DFT results

At the LDA level, a sheet of GeSe2 (P-3m1) (1 layer) shows a density of states within about 0.2 eV of the Fermi level of 0.361 states/eV per atom.

According to PET-OMAD-S (machine-learned potential), a two-dimensional structure of NbSSe (P63mc) (1-layer) (remark: doubtful: it includes the strain energy of another functional's geometry) has an energy of formation of -0.99 eV per atom.

At the PBEsol level, a neutral Cd vacancy in MgCdSSe (Pmm2) (32-atom cell) shows a mean outward shift of the defect site's first shell of neighbours of -0.382 Å and a largest shift of a host atom of 0.875 Å.

According to r2SCAN, the neutral V(Hf) defect (next to 6 N) in Hf4CN3 (Pm-3m) (calculated in a cell of 32 atoms) has a density of states within about 0.4 eV of the Fermi level of 0.212 states/eV per atom.

According to PBE+rVV10L, the (11-20) surface of InAlPAs (R3m) (10.1 Å film) has an ionization potential of 5.19 eV.

At the r2SCAN level, ordered ZnSe0.5Te0.25S0.25(100) (I-42m) (5.7 Å thick film) shows an electron affinity of 3.55 eV.

At the r2SCAN level, the (110) surface of cubic diamond (carbon) (18.9 Å film with H-terminated surfaces) shows an electron affinity of 0.59 eV.

According to MACE-MPA-0 (machine-learned potential), the Si(As) defect (site 3 of 3) in Ga6PNAs3Sb (P1) (1 in every 12 substituted) has a substitution energy of 0.99 eV.

At the LDA level, the (11-20) surface of In2NP (P3m1) (5.7 Å film) shows an ionization potential of 5.45 eV.

At the MACE-MPA-0 (machine-learned potential) level, ordered Sn0.375Si0.625 (Pm) shows an energy of formation of 0.12 eV per atom.

At the rigid-ion Morse (force field) level, the (010) surface of GeSnO4 (Cmmm) (13.3 Å film) shows a surface energy of 1.89 J/m².

According to PBE, Pt2Rh(0001) (P-3m1) (20.4 Å thick film) has a work function of 5.55 eV.